DFT results

1. vacuum-separated Hf0.5Zr0.5O2 (001) slab containing 4 cation layers and constructed from the monoclinic structure (space group P21/c), Hf and Zr alternating from plane to plane, clean and uncapped: one-shot HSE06 on r²SCAN+rVV10 orbitals and geometries (remark: not checked against measurements; the k-mesh can miss a band edge) bulk-based electron affinity of the surface with the higher vacuum level 2.97 eV, depth of the bulk conduction band minimum below vacuum on the lower-vacuum-level side 2.92 eV
2. unsupported 6-cation-layer (001) slab cleaved from ferroelectric o-ZrO2 (Pca21), polar axis along c, under +3% biaxial strain, 1 OH⁻ adsorbed on the positive surface and 1 H⁺ on the negative surface per 28 Å² cell: HSE06 on r²SCAN+rVV10 geometries (remark: not checked against measurements; sensitive to the arrangement of H; the k-mesh can miss a band edge) bulk-referenced electron affinity (positive polarization face) 2.00 eV, depth of the bulk conduction band minimum below the vacuum level of the negative polar face 1.46 eV
3. a free-standing (111) film of 4 cation layers cut from cubic (Fm-3m) HfO2, bare, held to its symmetry: r²SCAN+rVV10 (remark: not checked against measurements; keeps its phase only while its symmetry is held; the k-mesh can miss a band edge) electron affinity measured from the bulk EC to the mean of the two surface vacuum levels 2.87 eV
4. 6-cation-layer unsupported (001) slab of anatase TiO2 (space group I41/amd), double-sided adsorption, 1 H2O per side per (2×2) cell of 57 Å²: one-shot HSE06 on r²SCAN+rVV10 orbitals and geometries (remark: not checked against measurements; sensitive to the arrangement of H; one-shot gaps come out too wide in this compound; the k-mesh can miss a band edge) electron affinity measured from the bulk EC to the mean of the two surface vacuum levels 3.73 eV